Calculated properties

Ti3ZrBi2P2 (P-6m2), P3m1 order with 23% unlike pairs | r²SCAN-L (remark: doubtful: it includes the strain energy of another functional's geometry) | energy relative to the P3m1 ordering with 27% unlike pairs: 1.679 meV/atom